{"compound": "(2×1)-reconstructed silicon (100) surface with one fluorine atom bonded to each dimer atom", "system": "one impact of a neutral 50 eV Ar atom, incident along the normal, on a line that passes 1.31 Å from Si 2.5 Å below the top and 0.63 Å from Si 3.9 Å below the top, slab at 0 K, depths below the host's highest atom, negative above it", "method": "r2SCAN molecular dynamics", "remark": "one trajectory, not a mean", "distance from the impinging particle to its closest neighbor after 521 fs of simulation time [Å]": 2.76}
{"compound": "bare Pt(111) slab", "system": "one impact of a neutral 14.3 eV Xe atom, incident angle 45° (0° = normal), undeflected path 1.72 Å from one Pt and 1.99 Å from a second, both in the top layer, sample at 0 K, depths referenced to the topmost host atom, negative outward", "method": "r2SCAN molecular dynamics", "remark": "one trajectory, not a mean", "distance from the impinging particle to its closest neighbor after 80.5 fs of simulation time [Å]": 2.11, "distance from the impinging particle to its closest neighbor after 90.9 fs of simulation time [Å]": 2.24, "distance from the impinging particle to its closest neighbor after 127.8 fs of simulation time [Å]": 2.28, "distance from the impinging particle to its closest neighbor after 164.5 fs of simulation time [Å]": 3.11, "distance from the impinging particle to its closest neighbor after 218 fs of simulation time [Å]": 3.96, "distance from the impinging particle to its closest neighbor after 253.7 fs of simulation time [Å]": 4.63}
{"compound": "bare W(110) slab", "system": "one impact of a neutral 25 eV F atom, normal incidence, impact parameters 0.87 Å to top-layer W and 0.84 Å to W at depth 2.1 Å, slab at 0 K, depth measured from the topmost host atom, positive inward", "method": "r2SCAN molecular dynamics", "remark": "one trajectory, not a mean", "distance from the impinging particle to its closest neighbor after 0.5 fs of simulation time [Å]": 3.13, "distance from the impinging particle to its closest neighbor after 4.3 fs of simulation time [Å]": 2.53, "distance from the impinging particle to its closest neighbor after 8 fs of simulation time [Å]": 1.95, "distance from the impinging particle to its closest neighbor after 11.8 fs of simulation time [Å]": 1.42, "distance from the impinging particle to its closest neighbor after 13.8 fs of simulation time [Å]": 1.30, "distance from the impinging particle to its closest neighbor after 17 fs of simulation time [Å]": 1.51}
{"compound": "rearranged form of amorphous Si3N4 with F and NH", "system": "one impact of a neutral 50 eV Ar atom, incident along the normal, on a line that passes 1.77 Å from H 0.7 Å above the top and 1.30 Å from N at the top, slab at 0 K, depths below the host's highest atom, negative above it", "method": "r2SCAN molecular dynamics", "remark": "one trajectory, not a mean; a learned potential made the glass", "distance from the impinging particle to its closest neighbor after 0.8 fs of simulation time [Å]": 3.04, "distance from the impinging particle to its closest neighbor after 5 fs of simulation time [Å]": 2.54, "distance from the impinging particle to its closest neighbor after 9.2 fs of simulation time [Å]": 2.14, "distance from the impinging particle to its closest neighbor after 13.5 fs of simulation time [Å]": 1.83, "distance from the impinging particle to its closest neighbor after 18.2 fs of simulation time [Å]": 1.75, "distance from the impinging particle to its closest neighbor after 23.7 fs of simulation time [Å]": 1.55}
{"compound": "graphite (0001)", "system": "one impact of a neutral 30 eV Ar atom, incident along the normal, aimed at a point 0.1 Å from the highest C atom, on a line that passes 0.10 Å from C at the top and 1.36 Å from C at the top, slab at 0 K, depths below the host's highest atom, negative above it", "method": "r2SCAN molecular dynamics", "remark": "one trajectory, not a mean", "distance from the impinging particle to its closest neighbor after 67.8 fs of simulation time [Å]": 2.18, "distance from the impinging particle to its closest neighbor after 83.1 fs of simulation time [Å]": 2.64, "distance from the impinging particle to its closest neighbor after 95.7 fs of simulation time [Å]": 3.26, "distance from the impinging particle to its closest neighbor after 108 fs of simulation time [Å]": 3.82}
{"compound": "bare Mo(110) slab", "system": "one impact of a neutral 5 eV F atom, normal incidence, aimed 0.1 Å from the topmost Mo atom, impact parameters 0.10 Å to top-layer Mo and 1.47 Å to Mo lying 2.1 Å below the top, slab temperature 0 K, depth measured from the topmost host atom (negative above it)", "method": "r2SCAN molecular dynamics", "remark": "one trajectory, not a mean", "distance from the impinging particle to its closest neighbor after 1.1 fs of simulation time [Å]": 3.06, "distance from the impinging particle to its closest neighbor after 8.1 fs of simulation time [Å]": 2.42, "distance from the impinging particle to its closest neighbor after 14.6 fs of simulation time [Å]": 1.77, "distance from the impinging particle to its closest neighbor after 21.1 fs of simulation time [Å]": 1.37, "distance from the impinging particle to its closest neighbor after 26.3 fs of simulation time [Å]": 1.71, "distance from the impinging particle to its closest neighbor after 34.7 fs of simulation time [Å]": 2.56}
{"compound": "bare Cu(111)", "system": "one impact of a neutral 25 eV O atom, incident along the normal, aimed at a point 0.1 Å from the highest Cu atom, on a line that passes 0.10 Å from Cu at the top and 1.36 Å from Cu 2.1 Å below the top, slab at 0 K, depths below the host's highest atom, negative above it", "method": "r2SCAN molecular dynamics", "remark": "one trajectory, not a mean", "distance from the impinging particle to its closest neighbor after 24.8 fs of simulation time [Å]": 2.99}
{"compound": "chlorinated monoclinic HfO2(-111), with 2.3 terminal Cl and 6.9 bridging Cl per nm²", "system": "one impact of a neutral 25 eV Ar atom, incident along the normal, aimed at a point 0.1 Å from the highest Hf atom, on a line that passes 0.10 Å from Hf at the top and 1.27 Å from O 1.5 Å below the top, slab at 0 K, depths below the host's highest atom, negative above it", "method": "r2SCAN molecular dynamics", "remark": "one trajectory, not a mean", "distance from the impinging particle to its closest neighbor after 1.2 fs of simulation time [Å]": 3.71, "distance from the impinging particle to its closest neighbor after 7.1 fs of simulation time [Å]": 3.18, "distance from the impinging particle to its closest neighbor after 13 fs of simulation time [Å]": 2.72, "distance from the impinging particle to its closest neighbor after 19.1 fs of simulation time [Å]": 2.36, "distance from the impinging particle to its closest neighbor after 25.6 fs of simulation time [Å]": 2.21, "distance from the impinging particle to its closest neighbor after 35.2 fs of simulation time [Å]": 1.64}
{"compound": "rearranged form of amorphous SiO2 with F", "system": "one impact of a neutral 25 eV Ar atom, incident along the normal, aimed at a point 0.1 Å from the middle of the widest gap between the top atoms, on a line that passes 1.84 Å from F 0.5 Å below the top and 1.56 Å from O 1.2 Å below the top, slab at 0 K, depths below the host's highest atom, negative above it", "method": "r2SCAN molecular dynamics", "remark": "one trajectory, not a mean; a learned potential made the glass", "distance from the impinging particle to its closest neighbor after 1.2 fs of simulation time [Å]": 3.25, "distance from the impinging particle to its closest neighbor after 7.1 fs of simulation time [Å]": 2.74, "distance from the impinging particle to its closest neighbor after 13 fs of simulation time [Å]": 2.31, "distance from the impinging particle to its closest neighbor after 19.2 fs of simulation time [Å]": 2.06, "distance from the impinging particle to its closest neighbor after 25.8 fs of simulation time [Å]": 1.97, "distance from the impinging particle to its closest neighbor after 32.8 fs of simulation time [Å]": 2.25}